First-principles data

According to MEAM (force field), the (10-10) surface of Fe2Ni [P-3m1] (13.5 Å film) has a surface energy of 2.35 J/m2.